- TiAs [P63/mmc], at 7.5 GPa: r2SCAN-L density of states N(E) averaged over approximately EF ± 0.2 eV 0.453 states/eV per atom
- cubic Mo3Pb [Pm-3n]: PET-OMat-S (machine-learned potential) formation enthalpy 0.46 eV per atom